(2×1)-reconstructed Si0.5Ge0.5(100) surface with one H bonded to each dimer atom and 4.9 HCl per nm² added afterward, recoil ejection of H from the surface, H coordinated to 1 Ge of the surface, topmost atom 1.98 Å higher, H kicked straight out along the normal, lateral cell area 1.22 nm², 0 K | r2SCAN molecular dynamics (remark: not checked against measurements) | estimated outward translational energy of the desorbed H atom after a recoil of 3.443 eV: 0.15 eV | estimated outward translational energy of the desorbed H atom after a recoil of 4.85 eV: 1.54 eV
Si(110), with one H on each top Si atom, then modified (added HCl: 0.8 per nm²), recoil ejection of H from the surface, kick along the outward normal to the H atom, which has 1 H-Si bond to the surface and is outermost, 1.25 nm² cell at 0 K | r2SCAN molecular dynamics (remark: not checked against measurements) | estimated outward translational energy of the desorbed H atom after a recoil of 3.875 eV: 0.11 eV | estimated outward translational energy of the desorbed H atom after a recoil of 5.4 eV: 1.68 eV